Relaxed structures from a DFT study of CHCCH(O)CHCCH adsorbed on Rh(100)

They can include metastable forms and reference structures, such as a clean host or a free molecule. Learned potentials proposed many of the starting structures, and made any amorphous part.

A slab (C6H4ORh80), relaxed in rev-vdW-DF2 with the first 48 atoms held:
91
Lattice="10.7803 0 0 0 10.7803 0 0 0 25" pbc="T T F"
Rh 0 0 6
Rh 2.695 0 6
Rh 5.39 0 6
Rh 8.085 0 6
Rh 0 2.695 6
Rh 2.695 2.695 6
Rh 5.39 2.695 6
Rh 8.085 2.695 6
Rh 0 5.39 6
Rh 2.695 5.39 6
Rh 5.39 5.39 6
Rh 8.085 5.39 6
Rh 0 8.085 6
Rh 2.695 8.085 6
Rh 5.39 8.085 6
Rh 8.085 8.085 6
Rh 1.347 1.347 7.906
Rh 4.043 1.347 7.906
Rh 6.738 1.347 7.906
Rh 9.433 1.347 7.906
Rh 1.347 4.043 7.906
Rh 4.043 4.043 7.906
Rh 6.738 4.043 7.906
Rh 9.433 4.043 7.906
Rh 1.347 6.738 7.906
Rh 4.043 6.738 7.906
Rh 6.738 6.738 7.906
Rh 9.433 6.738 7.906
Rh 1.347 9.433 7.906
Rh 4.043 9.433 7.906
Rh 6.738 9.433 7.906
Rh 9.433 9.433 7.906
Rh 0 0 9.811
Rh 2.695 0 9.811
Rh 5.39 0 9.811
Rh 8.085 0 9.811
Rh 0 2.695 9.811
Rh 2.695 2.695 9.811
Rh 5.39 2.695 9.811
Rh 8.085 2.695 9.811
Rh 0 5.39 9.811
Rh 2.695 5.39 9.811
Rh 5.39 5.39 9.811
Rh 8.085 5.39 9.811
Rh 0 8.085 9.811
Rh 2.695 8.085 9.811
Rh 5.39 8.085 9.811
Rh 8.085 8.085 9.811
Rh 1.336 1.346 11.718
Rh 4.063 1.336 11.71
Rh 6.745 1.35 11.743
Rh 9.44 1.359 11.748
Rh 9.445 4.041 11.746
Rh 1.336 4.05 11.72
Rh 4.04 4.054 11.724
Rh 4.042 6.73 11.732
Rh 6.737 6.734 11.726
Rh 9.441 6.724 11.738
Rh 1.335 6.752 11.72
Rh 1.343 9.438 11.724
Rh 4.057 9.424 11.718
Rh 6.73 9.439 11.739
Rh 9.421 9.431 11.712
Rh 6.733 4.039 11.756
Rh 2.706 8.1 13.521
Rh 8.082 8.086 13.548
Rh 10.762 8.101 13.536
Rh 5.382 0.007 13.555
Rh 2.73 2.594 13.591
Rh 8.092 2.69 13.568
Rh 8.084 5.4 13.558
Rh 10.709 5.418 13.645
Rh 2.719 5.482 13.636
Rh 5.395 8.076 13.555
Rh 2.685 10.74 13.614
Rh -0.001 10.777 13.628
Rh 8.093 10.776 13.551
Rh 5.378 2.725 13.657
Rh 10.768 2.763 13.733
Rh 5.382 5.358 13.653
C 1.404 1.951 15.027
C 3.118 4.003 14.974
C 1.354 0.539 15.072
C 4.535 4.035 15.079
O 1.334 5.467 15.205
C 0.92 3.079 15.738
C 1.873 4.256 15.833
H 1.344 10.764 16.023
H 5.042 4.075 16.058
H 0.158 2.979 16.519
H 2.084 4.519 16.888

A slab (C6H4ORh80), relaxed in rev-vdW-DF2 with the first 48 atoms held:
91
Lattice="10.7803 0 0 0 10.7803 0 0 0 25" pbc="T T F"
Rh 0 0 6
Rh 2.695 0 6
Rh 5.39 0 6
Rh 8.085 0 6
Rh 0 2.695 6
Rh 2.695 2.695 6
Rh 5.39 2.695 6
Rh 8.085 2.695 6
Rh 0 5.39 6
Rh 2.695 5.39 6
Rh 5.39 5.39 6
Rh 8.085 5.39 6
Rh 0 8.085 6
Rh 2.695 8.085 6
Rh 5.39 8.085 6
Rh 8.085 8.085 6
Rh 1.347 1.347 7.906
Rh 4.043 1.347 7.906
Rh 6.738 1.347 7.906
Rh 9.433 1.347 7.906
Rh 1.347 4.043 7.906
Rh 4.043 4.043 7.906
Rh 6.738 4.043 7.906
Rh 9.433 4.043 7.906
Rh 1.347 6.738 7.906
Rh 4.043 6.738 7.906
Rh 6.738 6.738 7.906
Rh 9.433 6.738 7.906
Rh 1.347 9.433 7.906
Rh 4.043 9.433 7.906
Rh 6.738 9.433 7.906
Rh 9.433 9.433 7.906
Rh 0 0 9.811
Rh 2.695 0 9.811
Rh 5.39 0 9.811
Rh 8.085 0 9.811
Rh 0 2.695 9.811
Rh 2.695 2.695 9.811
Rh 5.39 2.695 9.811
Rh 8.085 2.695 9.811
Rh 0 5.39 9.811
Rh 2.695 5.39 9.811
Rh 5.39 5.39 9.811
Rh 8.085 5.39 9.811
Rh 0 8.085 9.811
Rh 2.695 8.085 9.811
Rh 5.39 8.085 9.811
Rh 8.085 8.085 9.811
Rh 4.039 1.349 11.726
Rh 9.436 1.34 11.743
Rh 6.744 1.355 11.739
Rh 1.359 4.045 11.724
Rh 4.035 4.043 11.731
Rh 6.729 4.028 11.718
Rh 9.422 4.022 11.711
Rh 1.355 6.749 11.72
Rh 4.057 6.749 11.72
Rh 6.744 6.742 11.724
Rh 9.432 6.748 11.718
Rh 1.346 9.421 11.745
Rh 4.03 9.425 11.737
Rh 6.736 9.444 11.712
Rh 9.444 9.425 11.748
Rh 1.344 1.352 11.756
Rh 5.391 0.003 13.548
Rh 5.406 5.379 13.521
Rh 5.407 8.103 13.536
Rh 2.705 0.001 13.558
Rh 5.381 2.69 13.555
Rh 8.092 2.703 13.556
Rh 2.787 5.367 13.636
Rh 8.046 5.4 13.614
Rh 10.68 5.354 13.592
Rh 8.083 8.085 13.628
Rh 2.723 8.156 13.644
Rh 8.081 10.772 13.551
Rh 10.776 10.773 13.568
Rh 0.031 2.707 13.658
Rh 2.664 2.702 13.653
Rh 0.069 8.098 13.732
C 1.309 4.967 14.974
C 10.038 6.682 15.028
C 1.342 3.55 15.078
C 8.625 6.731 15.073
O 2.774 6.751 15.204
C 0.386 7.165 15.738
C 1.563 6.213 15.834
H 8.071 6.741 16.024
H 1.383 3.042 16.057
H 0.287 7.929 16.519
H 1.827 6.004 16.888

A slab (C6H4ORh80), relaxed in rev-vdW-DF2 with the first 48 atoms held:
91
Lattice="10.7803 0 0 0 10.7803 0 0 0 25" pbc="T T F"
Rh 0 0 6
Rh 2.695 0 6
Rh 5.39 0 6
Rh 8.085 0 6
Rh 0 2.695 6
Rh 2.695 2.695 6
Rh 5.39 2.695 6
Rh 8.085 2.695 6
Rh 0 5.39 6
Rh 2.695 5.39 6
Rh 5.39 5.39 6
Rh 8.085 5.39 6
Rh 0 8.085 6
Rh 2.695 8.085 6
Rh 5.39 8.085 6
Rh 8.085 8.085 6
Rh 1.347 1.347 7.906
Rh 4.043 1.347 7.906
Rh 6.738 1.347 7.906
Rh 9.433 1.347 7.906
Rh 1.347 4.043 7.906
Rh 4.043 4.043 7.906
Rh 6.738 4.043 7.906
Rh 9.433 4.043 7.906
Rh 1.347 6.738 7.906
Rh 4.043 6.738 7.906
Rh 6.738 6.738 7.906
Rh 9.433 6.738 7.906
Rh 1.347 9.433 7.906
Rh 4.043 9.433 7.906
Rh 6.738 9.433 7.906
Rh 9.433 9.433 7.906
Rh 0 0 9.811
Rh 2.695 0 9.811
Rh 5.39 0 9.811
Rh 8.085 0 9.811
Rh 0 2.695 9.811
Rh 2.695 2.695 9.811
Rh 5.39 2.695 9.811
Rh 8.085 2.695 9.811
Rh 0 5.39 9.811
Rh 2.695 5.39 9.811
Rh 5.39 5.39 9.811
Rh 8.085 5.39 9.811
Rh 0 8.085 9.811
Rh 2.695 8.085 9.811
Rh 5.39 8.085 9.811
Rh 8.085 8.085 9.811
Rh 6.726 1.345 11.723
Rh 1.372 1.357 11.686
Rh 9.402 1.361 11.686
Rh 1.352 4.032 11.711
Rh 4.059 4.021 11.704
Rh 6.744 4.049 11.736
Rh 9.422 4.047 11.723
Rh 1.344 6.745 11.747
Rh 6.734 6.743 11.748
Rh 9.425 6.729 11.733
Rh 1.363 9.427 11.725
Rh 9.435 9.401 11.73
Rh 4.029 1.307 11.756
Rh 4.024 6.765 11.768
Rh 4.038 9.423 11.758
Rh 6.741 9.428 11.755
Rh 10.766 0.091 13.476
Rh 2.7 2.669 13.536
Rh 5.393 2.69 13.55
Rh 8.084 2.685 13.548
Rh 10.774 2.675 13.512
Rh 5.394 5.38 13.549
Rh 2.662 0.048 13.639
Rh 5.396 0.008 13.566
Rh 0.007 5.311 13.613
Rh 2.746 5.317 13.579
Rh 8.089 5.396 13.559
Rh 5.383 8.083 13.571
Rh 8.107 10.774 13.645
Rh 10.71 7.971 13.727
Rh 8.087 8.142 13.672
Rh 2.679 8.027 13.816
C 10.41 9.674 14.956
C 1.432 5.622 15.068
C 1.421 7.038 15.085
C 8.99 9.531 15.065
O 2.125 9.586 15.234
C 0.602 7.876 15.862
C 0.835 9.358 15.855
H 1.423 5.014 15.983
H 8.488 9.45 16.045
H 10.622 7.459 16.533
H 0.836 9.865 16.837
